| Formula | Case | Method | Remark | Result |
|---|---|---|---|---|
| isolated neutral Lu–Re atom pair | lowest electronic state found, head-on collision, vs. center-of-mass energy | scalar-relativistic MP2 | not checked against measurements; lacks spin-orbit coupling, which matters here; far from CCSD(T), as second order isn't enough | closest-approach distance at 3 eV 1.755 Å; closest-approach distance at 10 eV 1.583 Å; closest-approach distance at 30 eV 1.406 Å |
| isolated neutral Re–Ir atom pair | lowest electronic state found, head-on collision, vs. center-of-mass energy | scalar-relativistic ωB97M-V | not checked against measurements; lacks spin-orbit coupling, which matters here | closest-approach distance at 1 eV 1.814 Å; closest-approach distance at 3 eV 1.741 Å; closest-approach distance at 10 eV 1.608 Å; closest-approach distance at 30 eV 1.436 Å; closest-approach distance at 100 eV 1.213 Å |